First-principles data

r²SCAN predicts that BaSiB2O6 (P1) has a density of 4.29 g/cm³, an energy above competing phases of 60 meV/atom and a cohesive energy of 6.53 eV/atom.